monoclinic LaTiTe3 (#12) by r²SCAN+rVV10 => spontaneous magnetization 0.077 T, electron spin polarisation at εF 77 %
tetragonal CrPd6Te2 (#107) by r²SCAN => heat of formation -0.3 eV/atom
Rb2La2US6 (C2/m) by r²SCAN+rVV10 => total magnetic moment per atom 0.0 Bohr magnetons per atom
V2Mn2Ga (Pm) by r²SCAN => largest spin magnetic moment in an atom-centered sphere 3.07 μ_B